{"compound": "Sn2SSe", "system": "freestanding sheet", "method": "WC", "ionization potential (IP) [eV]": 4.25}